DFT results

columbite-type nickel niobate, (111) facet; r²SCAN+U; surface formation energy: 1.2 J/m^2